Simulation summary

Formula & System & Functional & Remark & Quadrupole coupling C_Q of ¹⁷O [MHz] & Field-gradient asymmetry η \\
\hline
a-InGaZnO$_{4}$ at a low density of 4.75 g/cm³ & O atom (of a hydroxyl; neighbours In at 2.12 Å (which has 5 O), In at 2.40 Å (5 O); H at 0.979 Å; 0.98 Å from the defect) at interstitial H (charge +1; as a hydroxyl; nearest metals In at 2.6 Å, In at 2.6 Å, In at 3.0 Å, Ga at 3.0 Å and Zn at 3.3 Å) & LAK on r²SCAN geometries & such values missed their lab check; a learned potential made the glass; the sign means little, as η is near 1 & -5.86 & 0.93 \\